formula	theory	remark	formation energy E_f with respect to solid molybdenum and gaseous CH4 and H2 [eV]
MoCp adsorbed on Mo(110)	RPBE//rev-vdW-DF2	the same calculation in rev-vdW-DF2 missed its lab check	6.44